DFT results

DFT-PBEsol gives orthorhombic Ti2In (001) in Cmcm (t_film = 12.0 Å) a surface formation energy of 1.83 J m⁻².